DFT results

orthorhombic CoTcThSi2 [Cccm]
functional: r2SCAN meta-GGA
crystal density: 8.87 g/cc
energy relative to competing phases: -10 meV/atom
atomization energy per atom: 5.98 eV/atom
D(E_F): 0.59 per eV per atom